First-principles data

Calculations on Pb₂GeO₄ (space group P4₂/mbc) with r²SCAN yield a weighted surface energy of the Wulff shape of 0.35 J m-2, a flatness of the Wulff construction of 1, an elongation of the equilibrium crystal shape of 1.18 and a formation energy of a 5-nanometer particle of -1.451 eV atom⁻¹.